Computed values

According to PBE, the (110) surface of Rb2ClBr in P4/mmm (11.6 Å film) has an ionization potential (IP) of 5.37 eV.